Calculated properties

Calculations on tetragonal dititanium nitride (P42/mnm) (anti-rutile-type structure, in shear on (010) along [001], other stresses relaxed) with RPBE (remark: not checked against measurements) yield an engineering shear strain at the peak stress of 17.5 %.